Computed values

With LDA, we obtain for B2 RhAl (Pm-3m, No. 221) (-3% biaxial strain in the (110) plane) a lowest optical-branch frequency at the BZ center (negative for an imaginary mode) of 275.4 cm^-1.